{"compound": "SiHI2/Si-terminated NbSi2(10-12) with an I precoverage of 5.2 nm⁻²", "system": "supercell area of 1.53 nm²", "method": "r2SCAN+rVV10//rev-vdW-DF2", "remark": "the same calculation in rev-vdW-DF2 missed its lab check on clean surfaces; the surface itself rearranges; an adsorbed state may be short-lived", "change in adsorption energy from the clean surface (positive if weaker) [eV]": 0.62}
{"compound": "O adsorbed on the Mo(110) surface with 2.3 preadsorbed EtCp ligands per nm²", "system": "supercell area of 1.75 nm²", "method": "rev-vdW-DF2", "remark": "this method missed its lab check on clean surfaces; the clean surface's cell may differ in width", "change in adsorption energy from the clean surface (positive if weaker) [eV]": -0.02}
{"compound": "atomic Cl adsorbed on Ni/Si-terminated NiSi(111) precovered with 1.9 (EtCp) per nm²", "system": "1.54 nm² cell", "method": "r2SCAN+rVV10//rev-vdW-DF2", "remark": "the same calculation in rev-vdW-DF2 missed its lab check on clean surfaces; the clean surface's cell may differ in width", "change in adsorption energy from the clean surface (positive if weaker) [eV]": -0.10}
{"compound": "Co(iPr-amd)2 adsorbed on Si-terminated CoSi2(111) precovered with 4.0 CH3 per nm²", "system": "1.49 nm² cell, iPr-amd: N,N'-diisopropylacetamidinate", "method": "optB88-vdW//rev-vdW-DF2", "remark": "the same calculation in rev-vdW-DF2 missed its lab check on clean surfaces; it binds differently on the clean surface", "change in adsorption energy from the clean surface (positive if weaker) [eV]": 1.14}
{"compound": "CH3O on Me-amd-precovered Ir(111) (2.5 Me-amd/nm²)", "system": "1.61 nm² cell, Me-amd: N,N'-dimethylacetamidinate", "method": "r2SCAN+rVV10//rev-vdW-DF2", "remark": "the same calculation in rev-vdW-DF2 missed its lab check on clean surfaces; the clean surface's cell may differ in width", "change in adsorption energy from the clean surface (positive if weaker) [eV]": 0.01}
{"compound": "SiH(CH3)3 on Me-amd-precovered Ru(0001) (3.1 Me-amd/nm²)", "system": "1.59 nm² cell, Me-amd: N,N'-dimethylacetamidinate", "method": "optB88-vdW//rev-vdW-DF2", "remark": "the same calculation in rev-vdW-DF2 missed its lab check on clean surfaces; it may split as it lands; the clean surface's cell may differ in width", "change in adsorption energy from the clean surface (positive if weaker) [eV]": -0.05}
{"compound": "SiH3SiHSiH3 adsorbed on Co/Si-terminated CoSi(100) precovered with 1.9 ethylcyclopentadienyl groups per square nanometre", "system": "supercell area of 1.56 nm²", "method": "r2SCAN+rVV10//rev-vdW-DF2", "remark": "the same calculation in rev-vdW-DF2 missed its lab check on clean surfaces; the slab's lower magnetic state isn't used; the clean surface's cell may differ in width", "change in adsorption energy from the clean surface (positive if weaker) [eV]": 0.63}
{"compound": "AlCl3 adsorbed on Al-terminated θ-CuAl2(001) precovered with 6.8 I per nm²", "system": "1.46 nm² cell", "method": "rev-vdW-DF2", "remark": "this method missed its lab check on clean surfaces; the surface itself rearranges; it binds differently on the clean surface", "change in adsorption energy from the clean surface (positive if weaker) [eV]": 1.09}
{"compound": "ScCp2Cl adsorbed on Al/Sc-terminated Al3Sc(111) precovered with 5.4 C2H5 per nm²", "system": "2.03 nm² cell", "method": "optB88-vdW//rev-vdW-DF2", "remark": "the same calculation in rev-vdW-DF2 missed its lab check on clean surfaces; it binds differently on the clean surface", "change in adsorption energy from the clean surface (positive if weaker) [eV]": 0.59}
{"compound": "O2* on CO-precovered Rh(111), 9.9 CO nm⁻²", "system": "supercell area of 1.01 nm²", "method": "RPBE//rev-vdW-DF2", "remark": "the same calculation in rev-vdW-DF2 missed its lab check on clean surfaces; an adsorbed state may be short-lived", "change in adsorption energy from the clean surface (positive if weaker) [eV]": 1.02}
{"compound": "IrF6 adsorbed on (110)-oriented, Al/Ir-terminated IrAl after prior adsorption of 6.8 CH3 per nm²", "system": "supercell area of 1.02 nm²", "method": "rev-vdW-DF2", "remark": "this method missed its lab check on clean surfaces; an adsorbed state may be short-lived; the surface itself rearranges; it may split as it lands", "change in adsorption energy from the clean surface (positive if weaker) [eV]": 0.38}
{"compound": "MoI4 adsorbed on the CH3-precovered Si-terminated Mo3Si(110) surface (7.4 CH3/nm²)", "system": "supercell area of 1.35 nm²", "method": "RPBE//rev-vdW-DF2", "remark": "the same calculation in rev-vdW-DF2 missed its lab check on clean surfaces; it may split as it lands; the layer has a lower arrangement that the search missed; it binds differently on the clean surface", "change in adsorption energy from the clean surface (positive if weaker) [eV]": 2.28}